DFT results

[PBE0-D3(BJ)//ωB97X-D3(BJ)] gaseous CuEt, name: ethylcopper (remark: not checked against measurements): vertical ionisation energy (VIE) = 8.23 eV, adiabatic ionization energy (AIE) = 7.98 eV, E(neutral) − E(anion) with both at the neutral equilibrium geometry = 0.36 eV, EA_ad = 0.41 eV, anion vertical electron detachment energy (VEDE) = 0.43 eV
[r2SCAN+rVV10] a free-standing (100) film of 3 cation layers cut from cubic (fluorite, Fm-3m) CeO2, bare (remark: this method missed its lab check): expansion (+) or contraction (−) of the 1–2 cation layer spacing relative to bulk (numbering starts at the outermost layer, both faces averaged) = 1.7 %
[r2SCAN+rVV10//rev-vdW-DF2] Zn(C2H5) adsorbed on the Ir(111) surface (remark: the same calculation in rev-vdW-DF2 missed its lab check): formation energy referenced to solid Zn and gas-phase CH4 and H2 = 0.45 eV
[RPBE//r2SCAN+rVV10] copper (111) surface, bare before adsorption, with 1.5 × 10¹⁴ N atoms/cm² adsorbed, in-plane supercell area: 0.66 nm2 (remark: r2SCAN+rVV10 missed its lab check on level shifts): vacuum level relative to the Fermi level = 4.93 eV, shift in work function (ΔΦ) caused by the surface modification = 0.27 eV
[r2SCAN+rVV10] Ge(100)-(2×1), with one OH and one H on each dimer, and every OH on the same side of the row, band of the bend of OH bonded to Ge (mixed with the rock of CH3 bonded to N; one mode per cell) at the reacting site after the step O-H* + Hf(NMe2)4 → O-Hf(NMe2)3* + HNMe2, 1.3 nm² cell (remark: the product may have lower forms): ω_harm = 1132 cm^-1
[scalar-relativistic Hartree-Fock] an isolated pair of neutral In and W atoms, lowest electronic state found, spin-unrestricted (remark: unlike r2SCAN's): excess of α over β electrons at an interatomic distance of 0.7 Å = 3, excess of α over β electrons at an interatomic distance of 0.8 Å = 3, excess of α over β electrons at an interatomic distance of 0.9 Å = 3, excess of α over β electrons at an interatomic distance of 1.8 Å = 5, excess of α over β electrons at an interatomic distance of 2.2 Å = 7, excess of α over β electrons at an interatomic distance of 2.4 Å = 7
[ωB97M-V//ωB97X-D3(BJ)] the gas-phase dissociation InI3⁻ → InI2⁻ + I (remark: not checked against measurements): D(0 K) = 1.66 eV
[r2SCAN+rVV10] otherwise H-terminated 4H-SiC(000-1) with bilayer steps, reaction SiCl2(g) → SiCl2* (addition to dangling bonds; the Si atom bridges the two sites) at two neighbouring atoms of a step's edge (bare Si and bare Si), 2.62 nm² simulation cell: newly formed Si–Si bond length in the product (shorter of two) = 2.43 angstrom, d(Si–Si) in the product, longer of two new bonds = 2.43 angstrom
[r2SCAN+rVV10] OH-terminated m-ZrO2(-111) (4.5 bridging OH nm⁻²), surface Zr atom (bonded to 6 O; 1.4 Å below the adsorbate-free surface's top heavy atom) beside intact adsorbed SiMe3(NMe2), 0.75 nm⁻² coverage (remark: a bond of the surface opens): shortest Zr–O bond = 1.98 angstrom, largest bonded Zr–O distance = 2.22 angstrom
[DFT-PBEsol] wurtzite AlN with Ti on 2.08% of the cation sites and C on 2.08% of the anion sites, cell and ions relaxed to zero stress, one Al47TiCN47 SQS cell, single ferroelectric domain (remark: the same calculation in r2SCAN+rVV10 missed its lab check): piezoelectric coefficient d33 = 6.3 pm/V, piezoelectric coefficient d31 = -2.6 pm/V, piezoelectric coefficient d15 = -2.9 pm/V, effective piezoelectric coefficient d33,f of a clamped film along c = 4.72 pm/V
[rev-vdW-DF2] 1,3-cyclohexadiene adsorbed on Rh(111), 1.01 nm² cell, chd: 1,3-cyclohexadiene (remark: not checked against measurements; at best metastable in rev-vdW-DF2; a forced packing, past saturation): mean adsorption energy (per adsorbate, negative for favorable adsorption) at a surface density of 5.0 nm⁻² = -0.12 eV
[LAK on r2SCAN geometries] low-density non-crystalline InGaZnO4 (mass density 4.75 g/cm³), Ga atom (bonded to 4 O; 3.70 Å from the defect) at an O vacancy holding two H (charge 0; as two H on metals; the missing O was bonded to 1 In, 1 Ga and 1 Zn; nearest metals Ga at 2.0 Å, Zn at 2.2 Å, In at 2.2 Å, Ga at 3.0 Å and Zn at 3.7 Å) (remark: such values missed their lab check; a learned potential made the glass): NQCC C_Q for Ga-71 = -12.3 MHz
[r2SCAN+rVV10] adsorbed Si monomer on clean θ-TaN(0001) (Ta-terminated) (remark: not checked against measurements; the program warned about an electronic state; the slab's magnetism may be an artefact): energy of adsorption from the free atom (negative for stable adsorption) = -5.656 eV
[PBE0-D3(BJ)//ωB97X-D3(BJ)] gaseous GeF2I2, name: difluorodiiodogermane (remark: not checked against measurements; probably a little low, as the bonds to iodine come out too short): E(neutral) − E(anion) with both at the neutral equilibrium geometry = 1.19 eV, anion vertical electron detachment energy (VEDE) = 3.38 eV
[ωB97M-V//r2SCAN+rVV10] silanol-terminated SiO2(101) in the α-cristobalite structure, α_OH = 4.9 OH/nm² (single silanols only), reaction O-Sn(NMe2)3* + H2O + H2O → O-Sn(NMe2)2(OH)* + HNMe2 + H2O (co-reactant's ligand exchange; following O-H* + Sn(NMe2)4 → O-Sn(NMe2)3* + HNMe2; the grafted Sn is bonded to one O of the surface), 1.63 nm² simulation cell (remark: not checked against measurements): joint adsorption energy of the two molecules in the pre-reaction state, bound if negative = -1.13 eV, reaction energy from separated reactants to separated products = -0.17 eV, reaction energy at the most stable site found, from separated reactants to separated products = -0.29 eV, energy change from separated reactants to products still adsorbed on the surface = -1.56 eV, total desorption energy for the two gaseous byproducts = 1.39 eV
[harmonic transition-state theory on r2SCAN+rVV10//rev-vdW-DF2] the reaction Hf(N(CH3)2)* + H* → Hf* + HN(CH3)2* on Si-terminated HfSi(210) (axes b < c < a) (remark: the same calculation in rev-vdW-DF2 missed its lab check on barriers; only an estimate, as no saddle converged): log10 of the reverse reaction rate per site in s⁻¹ at unit coverages and 300 °C = 7.6
[ωB97M-V//ωB97X-D3(BJ)] gas-phase dissociative electron attachment e⁻ + GaMe(Me-amd) → Ga(Me-amd)⁻ (rearranged) + CH3, Me-amd: N,N'-dimethylacetamidinato (remark: not checked against measurements): thermochemical onset at 0 K = 1.51 eV
[r2SCAN+rVV10] F2 adsorbed on a free sheet of graphene, coverage 0.77 per nm², intact (remark: at best metastable, as a reacted form is lower in r2SCAN+rVV10): total Bader charge summed over the adsorbate atoms, net of nuclear charge = -0.36 e, ΔWF on adsorption = 1.41 eV
[DFT-r2SCAN] amorphous In-Ga oxide (In:Ga = 1:5), Ga atom (bonded to 4 O; 3.11 Å from the defect) at an O vacancy holding one H (charge +1; as H on metal; the missing O was bonded to 3 Ga; nearest metals Ga at 1.9 Å, Ga at 2.1 Å, Ga at 2.3 Å, In at 3.0 Å and Ga at 3.4 Å) (remark: such values missed their lab check; a learned potential made the glass): NQCC C_Q for Ga-71 = 12.2 MHz, asymmetry η_Q of the quadrupole coupling tensor = 0.51
[HSE06 on r2SCAN geometries] Tl_i in a-SiCN:H ([H] = 39 at.%), charge state +3, E_F at midgap, averaged over the lowest-energy site of each cell (remark: not checked against measurements; the glass is a bond-switching model; this method may prefer other sites): E_sol (ref. free Tl atom) = 3.71 eV
[r2SCAN+rVV10 on r2SCAN geometries] an extra Mg atom in hydrogenated amorphous silicon carbide (SiC:H) with 42% H, Fermi level at mid-gap (remark: not checked against measurements; the glass is a bond-switching model; no lower charge was tried): lowest-energy charge state = 0.00 e
[harmonic transition-state theory on RPBE//rev-vdW-DF2] surface reaction CHCC(ad) → CH(ad) + C2(ad) on Si-terminated CoSi2(111) after deposition of 16.1 Si atoms/nm², periodic surface cell of 1.12 square nanometres (remark: the barrier may be too high, as the path starts above the reactants' lowest state; the surface itself rearranges; the products may have a lower form, or attract): log10 of the reverse reaction rate per site in s⁻¹ at unit coverages and 300 °C = 4.5
[r2SCAN+rVV10] one Pd atom on free-standing monolayer 1T-PtSe2 with one Se vacancy in the upper face (remark: this method missed its lab check): E_ads at the most favorable site, referenced to the isolated atom, positive for binding = 4.86 eV, transition-state energy relative to the isolated atom, for passage through the sheet = -1.77 eV, energy change on moving one Pd atom from the bulk to its most stable site = -0.42 eV, saddle-point energy for Pd permeation through the sheet, relative to bulk Pd = 2.67 eV, energy change from an adatom on the pristine sheet to the most stable site = -2.15 eV, energy relative to an adatom on the pristine sheet at the transition state for passing through = 0.94 eV
[DFT-r2SCAN] Ti2AlC (P63/mmc), slip by 1/3[11-20] on (0001), cut between adjacent atomic planes with a spacing of 2.28 Å (remark: not checked against measurements): unstable stacking fault energy γ_usf with in-plane relaxation also allowed = 770 mJ/m², normalised shear displacement at the peak of the γ-line, relaxed laterally and along the normal = 0.64
[DFT-r2SCAN] koutekite (Cu5As2), r²SCAN geometry, c < a < b setting: a-axis ρ₀λ figure of merit in the constant-mean-free-path approximation = 13.1 ×10⁻¹⁶ Ω m², ρ₀λ product along b (constant mean free path approximation) = 14.3 ×10⁻¹⁶ Ω m², product of bulk resistivity and electron mean free path for current along c, with constant mean free path = 14.6 ×10⁻¹⁶ Ω m², ρλ product (constant mean free path, from the direction-averaged conductivity) = 14.0 ×10⁻¹⁶ Ω m²
[r2SCAN+rVV10] fluorinated bixbyite Y2O3(111), with 3.1 bridging F per nm², etch step *YF2 + *O + HF(g) + H2O(g) → *YF2-F + *O-H + H2O(g) (HF splitting its H-F bond over YF2 and O, with H2O as the proton's relay), in-plane supercell area: 1.94 nm2: d(Y–F) of the new bond in the product = 2.09 angstrom, d(O–H) of the new bond in the product = 0.98 angstrom
[scalar-relativistic PBE0] Si–Zr pair (neutral atoms, isolated), energies in the center-of-mass system, collision at zero impact parameter, lowest state found (remark: not checked against measurements): minimum approach distance at an energy of 1 eV = 1.772 angstrom, minimum approach distance at an energy of 3 eV = 1.691 angstrom, minimum approach distance at an energy of 10 eV = 1.519 angstrom, minimum approach distance at an energy of 30 eV = 1.292 angstrom, minimum approach distance at an energy of 100 eV = 1.021 angstrom, minimum approach distance at an energy of 300 eV = 0.754 angstrom
[HSE06 on r2SCAN geometries] amorphous-phase In2O3, O atom (bonded to 4 In; 3.18 Å from the defect) at an O vacancy (charge +2; the missing O was bonded to 4 In; nearest metals In at 2.1 Å, In at 2.2 Å, In at 2.9 Å, In at 3.0 Å and In at 3.9 Å) (remark: such values missed their lab check; a learned potential made the glass): C_Q (e²qQ/h) of ¹⁷O = -3.56 MHz
[DFT-r2SCAN] noncentrosymmetric orthorhombic Pca2₁ polymorph of HfO2, (001) thin film, -2% epitaxial strain, lowest unconstrained path found for ferroelectric switching of 32 f.u. (remark: not checked against measurements): transition-state energy for polarization switching, relative to the initial polar state = 34.0 meV per formula unit
[r2SCAN-D4//ωB97X-D3(BJ)] gaseous NbF4Cl, name: chlorotetrafluoroniobium (remark: not checked against measurements): vertical ionisation energy (VIE) = 12.69 eV, adiabatic ionization energy (AIE) = 11.26 eV, E(neutral) − E(anion) with both at the neutral equilibrium geometry = 1.29 eV, EA_ad = 2.04 eV, anion vertical electron detachment energy (VEDE) = 2.52 eV
[PBEsol + Boltzmann transport] SrAg2Ge2 (I4/mmm) (remark: the same calculation in r2SCAN missed its lab check): a-axis electron mean free path at 295 K, ρλ/ρ_ph = 11.9 nm, EMFP at 295 K, ∥ c (ρλ product / phonon-limited resistivity) = 13.4 nm, λ_e along a (current-weighted, T = 295 K) = 12.6 nm, current-weighted electron mean free path along the c axis at 295 K = 13.6 nm
[RPA@PBEsol//r2SCAN+rVV10] CO adsorbed on the W(110)(2×1)-O surface with O in threefold hollows at 1/2 ML, associative (non-dissociative) adsorption at 0.88 nm⁻² (remark: not checked against measurements): E_ads (negative for stable adsorption) = -0.84 eV